Calculated properties

## RbInO (space group C2/m), neutral In vacancy
r2SCAN+rVV10 results
change of the net moment by a vacancy: 1 μB

## Hg4Se3S (space group P3221), neutral Hg vacancy
r2SCAN+rVV10 results
change of the net moment by a vacancy: 0.00 μB

## GaO₆TlZn₃ (space group R3m), neutral Zn vacancy defect (Vac_Zn)
r²SCAN results
change of the net moment by a vacancy: 1.92 μB

## O₆Sr₃Ti₂ (space group I4/mmm), neutral O vacancy defect (Vac_O)
r2SCAN+rVV10 results
change of the net moment by a vacancy: 0.68 μB

## CdMg₂Se₃ (space group Cc), neutral Cd vacancy defect (Vac_Cd)
r2SCAN+rVV10 results
change of the net moment by a vacancy: 0.00 μB

## Co₃Mn₂Si (space group P-3m1), neutral Co vacancy defect (Vac_Co)
r²SCAN results
change of the net moment by a vacancy: -2.75 μB

## zinc-blende GaAs (space group F-43m), neutral Ga vacancy
r²SCAN results
change of the net moment by a vacancy: 0.00 μB

## F₆HgMg₂ (space group P-31m), neutral F vacancy defect (Vac_F)
r2SCAN+rVV10 results
change of the net moment by a vacancy: 1 μB